| crystal | theory | remark | barrier to cross the sheet from the site where it first adsorbs [eV] |
|---|---|---|---|
| atomic selenium (one atom) on free-standing single-layer graphene with one V_C defect | rev-vdW-DF2 on r2SCAN+rVV10 geometries | r2SCAN+rVV10 missed the one such barrier measured; only between two bound sites, not for getting free; partly strain, at r2SCAN+rVV10's lattice constant | 4.04 |